| formula | symmetry | system | functional | remark | 0/-1 charge-state transition energy in the bulk crystal, away from the dislocation, referenced to the bulk valence band edge [eV] |
|---|---|---|---|---|---|
| cubic gallium arsenide | F-43m | Mn_Ga at the Ga core of the Frank partial bounding an intrinsic stacking fault, Burgers vector 1/3⟨111⟩, line along ⟨110⟩, fault plane (111), lowest core structure found, one defect per 16.0 Å of line | r²SCAN | not checked against measurements | 0.11 |